Task: estimate the BEEF-vdW result for TiMoSe4 (No. 187).
Answer: lowest optical phonon at the zone centre (negative if imaginary) 11.58 cm⁻¹

Q: What does DFT-r2SCAN give for Ge7S2Se2Te3 (No. 12)?
A: The volume is 23.8 Å³/atom.

Task: estimate the DFT-PBEsol result for Mg2Cd4SeTe5 (P3m1).
Answer: lowest optical phonon at the zone centre (negative if imaginary) 19.34 cm⁻¹, mean lattice thermal conductivity at 300 K 3.565 W/(m K), lattice thermal conductivity across the c axis at 300 K 3.948 W/(m K) and mean lattice thermal conductivity at 300 K with a single isotope of each element 3.622 W/(m K)

Q: What does GAM give for GeS2 (Fdd2)?
A: The formation energy is -0.34 eV/atom.
In the lab, GeS2 (phase not stated) shows a formation enthalpy of -125.4 kJ/mol (298 K).

Q: What does DFT-r2SCAN give for CoW (No. 221) (constrained to the CoFe lattice) (remark: without LO-TO splitting)?
A: The highest zone-center phonon is 278 cm-1.

Q: What does DFT-r2SCAN give for CuAuSn (I4/mmm) (+1% biaxial strain in the (001) plane)?
A: The lattice constant a is 4.161 Å, the lattice constant c is 12.65 Å, the density is 11.51 g/cm³, the mean distance to the nearest neighbour is 2.683 Å, the shortest distance from Cu to its first shell of neighbours is 2.653 Å and the longest distance from Cu to its first shell of neighbours is 2.942 Å.

Q: What does DFT-r2SCAN give for cassiterite (SnO2) (ε_biax = -2.4% in the (100) plane)?
A: The energy relative to the unstrained cell is 12.65 meV/atom and the mean in-plane stress, positive in tension is -6.963 GPa.

Q: What does DFT-r2SCAN give for CsLiMgS2 (C2/m) (remark: doubtful)?
A: The hole mass (harmonic mean over directions) is 1.470 m_e.

Q: What does PET-OMat-S (machine-learned potential) give for W2Co3Al (No. 65) (constrained to the Ti2Co3Al lattice) (remark: without LO-TO splitting)?
A: The highest zone-center phonon is 419 cm-1.

Q: What does HISS+SOC give for HfRu2B2 (I4/mmm)?
A: The calculated band gap is 0.00 eV.

Task: estimate the DFT-HSE06 result for Ag2ZnSiSSe3 (No. 8) (ε_biax = -2.4% in the (100) plane).
Answer: calculated smallest direct gap 1.774 eV, energy relative to the unstrained cell 8.362 meV/atom and mean in-plane stress, positive in tension -2.332 GPa

Task: estimate the WC result for Ir3PtCu4 (No. 123).
Answer: density of states within about 0.2 eV of the Fermi level 1.383 states/eV per atom

Q: What does DFT-PBEsol give for Ca6Se3O2 (C2/m) (+1% biaxial strain in the (001) plane)?
A: The volume is 22.4 Å³/atom.

Q: What does MS-B86bl give for Ti2Co3Al (No. 166)?
A: The formation energy is -0.39 eV/atom.

Q: What does DFT-PBEsol give for La5Ta2O12 (No. 12)?
A: The volume is 15.3 Å³/atom.

Task: estimate the rSCAN result for CdY2Ag (P4/mmm).
Answer: density of states within about 0.2 eV of the Fermi level 0.745 states/eV per atom and mean Fermi velocity 3.781 10⁵ m/s

Q: What does SCAN+rVV10 give for hexagonal Cr2N?
A: The formation energy is -0.24 eV/atom.
Experiment gives Cr2N (P-31m) a formation enthalpy of -31 kcal/mol (hexagonal close-packed, N superlattice, 298 K).

Q: What does DFT-r2SCAN give for W2IrNi (No. 47) (constrained to the W2IrPt lattice)?
A: The mean distance to the nearest neighbour is 2.719 Å and the mean distance from the Ni site to its 12 nearest neighbours is 2.768 Å.

Task: estimate the HSE12s result for LiCu2SbS4 (No. 82).
Answer: calculated band gap 1.77 eV

Q: What does DFT-r2SCAN give for InAlP2 (P3m1) (at 1 GPa)?
A: The lattice constant a is 3.990 Å, the lattice constant c is 6.585 Å, the density is 3.726 g/cm³, the mean distance to the nearest neighbour is 2.405 Å, the shortest distance from P to its first shell of neighbours is 2.355 Å and the longest distance from P to its first shell of neighbours is 2.548 Å.

Task: estimate the PBEsol+D3 result for ordered ZnS0.2Te0.8 (No. 44).
Answer: electron effective mass 0.10 m_e

Q: What does DFT-r2SCAN give for Cu6TaVS8 (No. 115)?
A: The lowest optical phonon at the zone centre (negative if imaginary) is 45.74 cm⁻¹, the mean lattice thermal conductivity at 300 K is 5.404 W/(m K), the lattice thermal conductivity across the c axis at 300 K is 5.269 W/(m K), the lattice thermal conductivity along the c axis at 300 K is 5.675 W/(m K) and the mean lattice thermal conductivity at 300 K with a single isotope of each element is 5.435 W/(m K).

Q: What does DFT-PBEsol give for NbRh (No. 11)?
A: The density of states within about 0.2 eV of the Fermi level is 0.809 states/eV per atom, the mean Fermi velocity is 4.293 10⁵ m/s, the Drude plasma energy (mean over directions) is 5.692 eV and the resistivity times mean free path, ρλ (mean over directions) is 8.415 10⁻¹⁶ Ω m².

Q: What does DFT-r2SCAN give for Ba2TiTaO6 (Fm-3m)?
A: The bulk modulus is 179 GPa.

Q: What does SG4 give for NbSe2Cl2 (C2/m) (remark: doubtful: it includes the strain energy of another functional's geometry)?
A: The formation energy is -0.94 eV/atom.

Q: What does DFT-r2SCAN give for Nb2Co (No. 140) (ε_biax = +1.5% in the (110) plane)?
A: The density of states within about 0.2 eV of the Fermi level is 0.867 states/eV per atom, the energy relative to the unstrained cell is 4.522 meV/atom and the mean in-plane stress, positive in tension is 3.115 GPa.

Task: estimate the PET-OMat-S (machine-learned potential) result for BaCrNiAs2 (No. 119) (ε_biax = +3.6% in the (100) plane).
Answer: volume 22.0 Å³/atom

Q: What does DFT-PBEsol give for La6Cu2SiGeSe14 (No. 143)?
A: The bulk modulus is 57 GPa.

Task: estimate the PET-OMat-S (machine-learned potential) result for CoP2O6 (No. 162) (remark: not the ground state).
Answer: shear modulus (Hill average) 104.0 GPa, Young's modulus (Hill average) 260.9 GPa, elastic constant C11 465.8 GPa, elastic constant C12 154.7 GPa, elastic constant C13 63.95 GPa and elastic constant C33 226.5 GPa

Task: estimate the revTPSS result for CaRuO3 (No. 63) (remark: doubtful: a missing or small moment may come from starting with too little spin, or none).
Answer: density of states within about 0.4 eV of the Fermi level 0.671 states/eV per atom

Q: What does DFT-HSE06 give for ordered Hf0.2Ti0.8S2 (No. 12) (+1.6% biaxial strain in (001), no Poisson relaxation)?
A: The calculated smallest direct gap is 1.101 eV.

Task: estimate the DFT-HSE06 result for SrPt2Au3 (No. 191).
Answer: lowest optical phonon at the zone centre (negative if imaginary) 48.41 cm⁻¹